Computed values

Task: estimate the r²SCAN result for triclinic MgCu₃Ba₂F₁₄ (P-1).
Answer: electron effective mass for density of states calculations 12 mₑ, Nc at 300 K 9.8e+20 per cm³, separation between the lowest conduction band and the next one of the same spin 0.07 eV, density of states effective mass of holes 22 mₑ, effective density of states at the valence band edge at 300 K 2.6e+21 per cm³ and VB1–VB2 splitting in the spin channel of the VBM 0.00 eV